Simulation summary

hydroxylated wurtzite ZnO(10-10) with 3.0 terminal OH, 3.0 bridging OH and 3.0 H2O per nm², surface O atom (bonded to H and Zn, and to In of the adsorbate; donating an H bond to O; level with the adsorbate-free surface's top heavy atom) beside the adsorbed product of the step O-H* + InMe3 → O-InMe2* + CH4, coverage 0.75 per nm² by r2SCAN ΔSCF on r2SCAN+rVV10 geometries (remark: its lab check passed, but had no case like this; the product may have lower forms) → O 1s BE (vs. E_vac of the adsorbate-free surface, one-point calibration to experiment) 535.66 eV, oxygen 1s core-electron binding energy shift (ΔCEBE) from the same level in the substrate 0.70 eV, initial-state contribution to the substrate-referenced oxygen 1s binding-energy shift -0.25 eV, final-state (screening) contribution to the O 1s binding energy shift from the substrate line 0.95 eV
H-terminated Si(111) with 5.2 H per nm² replaced by Cl, one impact of a neutral 50 eV Ar atom, incident along the normal, aimed at a point 0.1 Å from the highest Si atom, on a line that passes 0.10 Å from H 1.5 Å above the top and 0.10 Å from Si at the top, slab at 0 K, depths below the host's highest atom, negative above it by r2SCAN molecular dynamics (remark: one trajectory, not a mean) → kinetic energy of the substrate at t = 0.8 fs 0.00 eV, kinetic energy of the substrate at t = 5 fs 0.00 eV, kinetic energy of the substrate at t = 9.2 fs 0.04 eV, kinetic energy of the substrate at t = 13.4 fs 0.42 eV, kinetic energy of the substrate at t = 17.3 fs 4.61 eV, kinetic energy of the substrate at t = 18.2 fs 9.16 eV
TaN (P-62m), Y migration by the vacancy mechanism, on Ta's site, paired with a vacancy of Ta, rich limits set by the pure elements or spontaneous vacancies, ignoring other compounds by PBEsol on r2SCAN geometries (remark: the same calculation in r2SCAN missed its lab check; may not be converged with the cell's size; diffusion in real samples may be far faster) → activation energy of diffusion with equilibrium vacancies, Ta-rich 6.93 eV, activation energy of diffusion with equilibrium vacancies, N-rich 4.24 eV
bond cleavage in N2H4* yielding NH2NH* and H* on the (211) facet of Ir after preadsorption of 1.6 C5H4Et per nm², 1.82 nm² cell by r2SCAN+rVV10//rev-vdW-DF2 (remark: the same calculation in rev-vdW-DF2 missed its lab check on clean surfaces' barriers; any barrier to entering the layer is left out) → Ea,app (from the gas-phase reactant) -1.28 eV
H interstitial in an amorphous Ga-Zn mixed oxide (Ga:Zn = 1:5 by moles of metal), 150-atom sample no. 2, Fermi level at the conduction band minimum, against ½H2 by HSE06 (remark: a learned potential made the glass; not checked against measurements; includes a lasting rearrangement of the glass) → formation energy E_f at the most favorable site for OH with two neighboring trapped electrons at charge -1 -0.08 eV
In-Zn-O in the amorphous phase (In:Zn at. ratio 5:1), O atom (bonded to 2 In and 1 Zn; 2.73 Å from the defect) at interstitial H (charge +1; as a hydroxyl; nearest metals Zn at 2.5 Å, In at 2.6 Å, In at 2.6 Å, In at 3.0 Å and Zn at 3.2 Å) by HSE06 on r2SCAN geometries (remark: such values missed their lab check; a learned potential made the glass) → ¹⁷O quadrupolar coupling constant C_Q 5.38 MHz
elemental ruthenium (P63/mmc), ordered substitutional alloy with Cu occupying 1/16 of the Ru sites, neutral Ru15Cu cell of symmetry P-6m2, in tension along [0001], other stresses relaxed by r2SCAN (remark: run without spin, though a magnetic state lies lower at the highest stress) → separation of the neighboring ruthenium atoms pulled apart most under tensile loading to 10% strain 2.904 Å, separation of the neighboring ruthenium atoms pulled apart most under tensile loading to 12.5% strain 3.021 Å, separation of the neighboring ruthenium atoms pulled apart most under tensile loading to 15% strain 3.115 Å, separation of the neighboring ruthenium atoms pulled apart most under tensile loading to 17.5% strain 3.191 Å
amorphous multicomponent oxide with In, Ga and Zn cations in a mole ratio of 1:2:1, O atom (neighbours Ga at 1.93 Å (which has 5 O), Ga at 1.95 Å (4 O), Zn at 1.98 Å (4 O), Zn at 2.16 Å (5 O)), defect-free, quenched sample 5, 1 eV broadening, energy scale calibrated to ZnO's measured peak by r2SCAN with half a core hole (remark: not checked against measurements; a learned potential made the glass) → cross section at the 1st of 2 maxima in the O K-edge NEXAFS spectrum 1.26 Mb, absolute height of the 2nd of 2 peaks in the oxygen K-edge absorption spectrum 1.08 Mb
4H-SiC (P63mc), C on Si's site next to Cl on C's site, 4H polytype, charge +2, spin 1/2, on the hexagonal site of Si and the quasi-cubic site of C, about Cs symmetry, nucleus: C with 3 C at 1.56 to 1.57 Å, part of the defect and with the most spin by DD-PBE0 on HSE06 geometries → isotropic HFCC for ¹³C 88.4 MHz, dipolar part of the ¹³C hyperfine interaction, (A∥ − A_iso)/2 58.2 MHz, integrated spin magnetization in the atom's Voronoi volume 0.540 electrons
a shorted capacitor of polar (Pca21) Hf0.5Zr0.5O2 (001) between RuAl(110) electrodes, 8 cation planes thick, ordered alloy, CsCl-type RuAl strained to fit the film, abrupt single-domain model, polarization counted from cubic fluorite, with 1 O added for each outermost cation at its top interface, polarized away from the top interface by TASK on r2SCAN+rVV10 geometries (remark: the same calculation in HSE06 missed its lab check; an electrode reconstructed) → n-type SBH (polarization away from the interface) 2.09 eV, Schottky barrier for electrons ΦBn (P toward the contact) 2.11 eV, hole Schottky barrier height with polarization pointing away from the interface 3.27 eV, EF − EV at the interface that the polarisation points towards 3.24 eV
Co(0001) clean surface, reaction WCl5 → WCl4* + Cl* (dissociative adsorption), 0.84 nm² cell by rev-vdW-DF2//r2SCAN+rVV10 (remark: r2SCAN+rVV10 missed its lab check on barriers) → saddle-point energy relative to the separated reactants -3.65 eV
α-Ga2O3 (R-3c) doped with F on 2.08% of the O sites (1.3×10²¹ cm⁻³), periodic array of neutral dopants, at the undoped r2SCAN lattice, no spin-orbit coupling by LAK on r2SCAN geometries (remark: the same calculation in HSE06 missed its lab check) → theoretical Eg(doped) − Eg(undoped), taken between host-like band edges -0.066 eV
H3O⁺-assisted cleavage of the Ge-H bond of GeH3-H by HF in aqueous solution, 3 further explicit waters, etchant at 1 mol/L, its parts already together, direct path with no adduct by ωB97M-V/SMD//B3LYP-D4 (remark: this method missed its lab check; ωB97M-V's barriers for Ge and SiGe are far above those from measured etch rates) → ΔG‡ component at 25 °C from the electronic energy in vacuum 92.9 kJ/mol, continuum solvation contribution to the Gibbs energy of activation at 25 °C -1.6 kJ/mol, zero-point energy contribution to the Gibbs free energy of activation at 25 °C 2.1 kJ/mol, thermal enthalpy correction to ΔG‡ (excluding ZPE) at 25 °C 1.1 kJ/mol, −TΔS‡ at 25 °C 39.3 kJ/mol
W(110) clean surface, reaction NMe2* → MeN=CH2* + H* (ligand's decomposition on a metal; following HNMe2 → NMe2* + H), 1.13 nm² cell by r2SCAN+rVV10 → activation energy Ea 0.50 eV, energy barrier of the reverse step 1.49 eV
slab of hexagonal wurtzite Al0.75Y0.25N(0001) in contact on both sides with the (0001) surface of short-circuited hafnium electrodes, 8 cation planes thick, ordered alloy with zigzag chains of the rarer cation, hcp Hf strained to fit the film, single domain by RPBE on r2SCAN+rVV10 geometries (remark: not checked against measurements; the electrode is strained by up to 5.0%; an interface reacted; a band edge may be pinned at the Fermi level) → out-of-plane internal field E_int in the film (positive if parallel to the polarization) 2.9 MV/cm
amorphous Ga2O3, O atom (of a hydroxyl; neighbours Ga at 1.90 Å (which has 5 O), Ga at 2.04 Å (6 O); H at 1.000 Å; 1.0 Å from the defect) at interstitial H (charge -1; as a hydroxyl; nearest metals Ga at 2.4 Å, Ga at 2.4 Å, Ga at 2.6 Å, Ga at 2.6 Å and Ga at 2.6 Å) by LAK on r2SCAN geometries (remark: such values missed their lab check; a learned potential made the glass; metals trap two of the electrons; includes a lasting rearrangement of the glass) → ¹⁷O quadrupolar coupling constant C_Q -4.14 MHz, EFG asymmetry parameter η 0.29